HfMoN$_{2}$ (space group P-6m2), fixed HfZrN$_{2}$ cell by GGA-PBE -> mean distance to the nearest neighbour 2.274 Å, mean distance from the Mo site to its 6 nearest neighbours 2.261 Å